Compound	Symmetry	measured	Theory	Formation energy from the elements [eV/atom]
Ti8Nb2CrSb5	I422	-	r2SCAN meta-GGA	-0.45
Sr2NiCu3Sn4	P-4m2	-	r2SCAN meta-GGA	-0.36
SrLa2InO	P4/mmm	-	r²SCAN+rVV10	-1.56
ordered BaTe0.5S0.5	Pmmn	-	r²SCAN+rVV10	-2.24
Mn2TiF8	C2/m	-	r²SCAN+U	-3.25
Ti8Ni3Ru	P4/mmm	-	r2SCAN meta-GGA	-0.34
CaAu2GaGe	P4/nmm	-	r2SCAN meta-GGA	-0.54
Ba2ScSb2	Ibam	-	r²SCAN+rVV10	-1.17
ScGeSi	Cmcm	-	r2SCAN meta-GGA	-0.55
CsLiIn2I8	P-3	-	r²SCAN+rVV10	-0.96
AgTaBr6	C2/m	-	r²SCAN+rVV10	-0.85
Sc2Rh3Si5	C2/c	-	r2SCAN meta-GGA	-0.92
Ta5Ga13	Cmmm	-	r2SCAN meta-GGA	-0.23
ScMgZn2	Cmcm	-	r2SCAN meta-GGA	-0.28
SrMgSn2Se4	P2/m	-	r²SCAN+rVV10	-1.09
Sc3AlTe6	Cmc21	-	r²SCAN+rVV10	-1.11
YIn2Ga	P4/mmm	-	r2SCAN meta-GGA	-0.51
Li3VSe4	P-43m	-	r²SCAN+rVV10	-1.06
BaPtGe3	I4mm	-	r2SCAN meta-GGA	-0.68
RhCuGa2	I-4m2	-	r2SCAN meta-GGA	-0.40
Mg3Ag2Au	P-3m1	-	r2SCAN meta-GGA	-0.36
CaMgBi	I4/mmm	-	r²SCAN+rVV10	-0.73
Nb5In	Cmmm	-	r2SCAN meta-GGA	-0.05
AlHI	P-1	-	r²SCAN+rVV10	-0.29
KAgPu2Cl8	P2/m	-	r²SCAN+rVV10	-2.10
NiPt5Sb	P4/mmm	-	r2SCAN meta-GGA	-0.18
CuCr2PuO8	Cmmm	-	r²SCAN+U	-1.96
Hf3NiZn2Al3	P-62m	-	r2SCAN meta-GGA	-0.54
NiRh14Ir	Amm2	-	r2SCAN meta-GGA	0.03
Ca2ZnIn	P4/mmm	-	r2SCAN meta-GGA	-0.41
Yb2SiS4	P2_1/m	-	r2SCAN meta-GGA	-1.67
CuAsSe2	Pna21	CuAsSe2 (phase not stated): formation enthalpy = -73.8 kJ/mol (298 K, EMF)	r2SCAN meta-GGA	-0.09